Calculated properties

| Formula | Space group | Case | Functional | Remark | Result |
|---|---|---|---|---|---|
| gas-phase electron–CF2Cl collision process yielding the CFCl⁺ fragment ion, a neutral F atom and 2 free electrons | - | - | ωB97M-V//ωB97X-D3(BJ) | not checked against measurements | reaction threshold energy from thermochemistry at 0 K 14.04 eV |
| cubic boron monoarsenide | - | Cr_B, with the pure elements as reservoirs | rev-vdW-DF2 with HSE06 band edges | not checked against measurements | defect formation energy with EF halfway between the VBM and CBM 3.24 eV; energetically most favorable charge state, Fermi level halfway between VBM and CBM 0.00 e |
| gaseous GeH3Et | - | name: ethylgermane | binary-encounter-Bethe (BEB) theory on Hartree-Fock orbitals with an ωB97M-V threshold | not checked against measurements | total electron impact ionisation cross-section at 100 eV 9.59 Å²; total electron impact ionisation cross-section at 200 eV 7.34 Å²; total electron impact ionisation cross-section at 500 eV 4.18 Å²; total electron impact ionisation cross-section at 1000 eV 2.50 Å² |
| amorphous indium gallium zinc oxide with an atomic ratio of In:Ga:Zn = 2:2:1 | - | O atom (bonded to 3 In; 3.63 Å from the defect) at interstitial H (charge -1; as a hydroxyl; nearest metals Ga at 2.3 Å, Ga at 2.8 Å, In at 2.9 Å, Zn at 2.9 Å and In at 3.3 Å) | r²SCAN | not checked against measurements; a learned potential made the glass; metals trap two of the electrons, and in HSE06 such forms are almost never as stable as charge +1; includes a lasting rearrangement of the glass; without the cell's charged background, about 0.2 eV higher per unit of positive charge; with the core hole its sign may differ | initial-state contribution to the O 1s binding energy shift from the average over O atoms in the defect-free film -0.59 eV; initial-state ΔBE(O 1s) vs. the same atom without the defect 0.04 eV |
| reaction Rh(hfac)(CO)2(g) + 7/2 O3(g) → Rh(s) + 5/2 CF2O(g) + 1/2 CO2(g) + 4 CO(g) + 7/2 O2(g) + HF(g) | - | hfac: hexafluoroacetylacetonate | ωB97M-V with measured sublimation enthalpies | this method missed its lab check | ΔH_rxn(298 K) -12.55 eV |
| free-standing 2H-WSe2 monolayer with Ge at the W site | - | - | r²SCAN+rVV10 | a lower bound, as the guest's own compounds aren't counted; not checked against measurements | formation energy at q = 0 under tungsten-rich conditions with diamond-cubic germanium as the Ge source 4.25 eV; formation energy at q = 0 under selenium-rich conditions with diamond-cubic germanium as the Ge source 2.63 eV |
| the reaction NH2* → NH* + H* on Al-terminated γ-TiAl(110) | - | - | harmonic transition-state theory on optB88-vdW//rev-vdW-DF2 | the same calculation in rev-vdW-DF2 missed its lab check on barriers | log10 of the forward rate constant in s⁻¹ at 200 °C 4.7; log10 of the forward rate constant in s⁻¹ at 300 °C 6.2; log10 of the forward rate constant in s⁻¹ at 400 °C 7.2; log10(k_rev/s⁻¹) at 300 °C, per site at unit coverages -0.7 |
| adsorbed Ti(CH3)Cl on N/Ti-terminated TiN(100) | - | - | rev-vdW-DF2 | - | d_min(Ti–N), adsorbate Ti to surface N 1.88 angstrom; shortest Ti(adsorbate)–Ti(surface) bond length 2.88 angstrom; d_min(C–Ti), adsorbate C to surface Ti 2.47 angstrom; d_min(Cl–Ti), adsorbate Cl to surface Ti 2.66 angstrom; intramolecular Ti–C bond length of the adsorbed species 2.08 angstrom; longest C–H bond in the adsorbed species 1.12 angstrom |
| W(110) (clean surface) | - | tetrakis(dimethylamido)molybdenum adsorbed on a full inhibitor layer of (dimethylamino)trimethylsilane (bound by SiMe3(NMe2) → SiC5H14N* + ½ H2; 2.0 per nm²), 1.48 nm² cell, gas at 10 Pa | transition-state theory on r²SCAN+rVV10 | not checked against measurements; with estimated vibrations | base-10 logarithm of the equilibrium fractional coverage of the intact adsorbate at 250 °C, without reactions -9.9 |
| dissociative attachment (e + Ga(OSiH3) → SiH3O⁻ + Ga, gas phase) | - | - | PBE0-D3(BJ)//ωB97X-D3(BJ) | not checked against measurements | reaction threshold energy from thermochemistry at 0 K 1.81 eV |
| HfO2, tetragonal, S.G. P42/nmc, 3.12% of cation sites occupied by Si | - | stress-free, one quasi-random Hf31SiO64 cell | r²SCAN+rVV10 | this method missed its lab check | energy relative to the polar orthorhombic Pca2_1 phase 28.1 meV per formula unit |
| Ru in the symmetric tilt Σ3(112)/[1-10] GB of fcc Cu | - | substituting on the most compressed Cu site, one solute atom per 0.63 nm² | r²SCAN | this method missed its lab check | dopant or impurity segregation energy, bulk Cu substitutional site as zero (negative if trapped) 0.21 eV |
| initially adsorbate-free anatase TiO2(101) with 3.4 × 10¹⁴ O atoms/cm² replaced, 2 F for each O | - | removal of one surface atom as TiF4(g), 1.16 nm² cell | rev-vdW-DF2//r²SCAN+rVV10 | not checked against measurements; an upper bound | lowest-energy removal cost among the sites examined, any ligands taken off the surface 2.87 eV |
| Pt(OH)⁺ + OH + 2e⁻ channel in electron ionization of gas-phase Pt(OH)2 | - | - | CCSD(T)//ωB97X-D3(BJ) | not checked against measurements; a ground state's spin is unsure | reaction threshold energy from thermochemistry at 0 K 12.78 eV |
| gas-phase dissociation AsH2(OSiMe3) → AsH(OSiMe3) + H | - | - | ωB97M-V//ωB97X-D3(BJ) | not checked against measurements | energy required to break the bond at T = 0 K 2.90 eV |
| oxygen substituting for nitrogen at the 180-degree domain wall on (21-30) in wurtzite AlN | - | an IDB* with a kink every 2½ cells, whose step moves those kinks, at +4% biaxial strain across the polar axis, charge +1, one defect per 83 Å² of wall | LDA on r²SCAN+rVV10 geometries | not checked against measurements | clean-wall barrier for an equal wall area 0.598 eV |
| r-TiO2 (rutile phase) | - | (001) film clamped to the lattice of SnO2, space group I-4 | r²SCAN+rVV10 | not checked against measurements | average bond length at the Ti sites 1.950 angstrom; smallest nearest-neighbor distance around Ti 1.862 angstrom; ECoN(Ti) 5.4; greatest distance of any Ti atom from its ideal site 0.17 angstrom; greatest distance of any O atom from its ideal site 0.03 angstrom |
| Ca2AgSi3 | Fmmm, No. 69 | r2SCAN structure, axes a < b < c | r²SCAN | - | average Fermi velocity 5.09 ×10⁵ m/s |
| bare Ru(0001) | - | C atom (bonded to 2 H, C and I) of intact adsorbed EtI, coverage 0.99 per nm² | r²SCAN ΔSCF on r²SCAN+rVV10 geometries | not checked against measurements; at best metastable, as a reacted form is lower | core-level C 1s binding-energy shift (relative to C bonded to 2 H, C and I in gaseous EtI, after adding the adsorbate-free surface's work function) -2.68 eV; initial-state part of the C 1s shift (relative to C bonded to 2 H, C and I in gaseous EtI, after adding the adsorbate-free surface's work function) 0.92 eV; final-state (screening) part of the C 1s shift (relative to C bonded to 2 H, C and I in gaseous EtI, after adding the adsorbate-free surface's work function) -3.60 eV |
| the aqueous cleavage of the B-O bond of [B(OH)F2-OSiH3]⁻ (a cluster model of borosilicate glass) by HF with H3O⁺ | - | 3 further explicit waters, etchant at 1 mol/L, its parts already together, dissociative path | PBE0-D3(BJ)/SMD//B3LYP-D4 | this method missed its lab check; the change with temperature is unreliable | log10 of the Eyring rate constant per bond (s⁻¹) at 80 °C and 1 M preassociated etchant 5.5 |
| freestanding monolayer 2H-WS2 with CH at the S site | - | - | HSE | not checked against measurements | formation energy when neutral (from graphite, H2 gas and α-S) 2.71 eV |
| low-density amorphous InGaZnO4 (5.53 g/cm³) | - | O atom (bonded to 1 Ga and 3 Zn; 2.82 Å from the defect) at interstitial H (charge +1; as a hydroxyl; nearest metals Ga at 2.4 Å, Ga at 2.6 Å, Zn at 2.6 Å, Zn at 2.9 Å and Ga at 3.0 Å) | HSE06 on r²SCAN geometries | such values missed their lab check; a learned potential made the glass | ¹⁷O quadrupolar coupling constant C_Q -2.90 MHz |
| β-trisilicon tetranitride | - | Sn_Si, charge -1, spin 1/2, about Cs symmetry, nucleus: N with 3 Si at 1.74 to 1.77 Å, 3.03 Å from the atom with the most spin | r²SCAN on HSE06 geometries | this charge is never the stable one | ¹⁴N nuclear quadrupole coupling constant -2.43 MHz; atomic spin population (Voronoi partitioning) 0.046 electrons |
| gas-phase dissociative electron attachment e⁻ + Ti(MeCp)I3 → TiI3⁻ + MeCp | - | - | B2GP-PLYP-D3(BJ)//ωB97X-D3(BJ) | not checked against measurements | reaction threshold energy from thermochemistry at 0 K 1.53 eV |